Computed values

When Mn3FeGa2 in Cm is calculated with r2SCAN meta-GGA, the shear modulus is 50 GPa and the Young's modulus E is 127 GPa.
When O₆VY₃ in Cmc2₁ is calculated with r2SCAN+U, the average volume per atom is 13.4 Å3/atom.
We ran r2SCAN meta-GGA on Mo as a dilute alloying solute in Co₁₃Ga₃ in Amm2 and found that its solution energy of Mo relative to its pure element is 0.80 eV, its Mo solution enthalpy at saturation is 0.92 eV and its change in crystal volume on incorporating a single molybdenum impurity is 3.2 Å3.
When the (1 1 0) facet of Ag₄CdPm in F4̄3m is calculated with r2SCAN meta-GGA, the workfunction is 4.01 eV.
We ran GW (G0W0@r2SCAN) on cubic MoF6 in Im-3m (start: r²SCAN) and found that its theoretical band gap is 8.85 eV.
We ran r2SCAN+rVV10 on HfSbTc₂ in Fm3̄m and found that its ΔEf is -0.38 eV per atom.
When the (112̄0) facet of AlAsSZn in R3m is calculated with r2SCAN+rVV10, the ionisation energy is 5.76 eV.
We ran r2SCAN meta-GGA on TaW₇ in Im3̄m and found that its net magnetization is 0.00 μ_B/atom.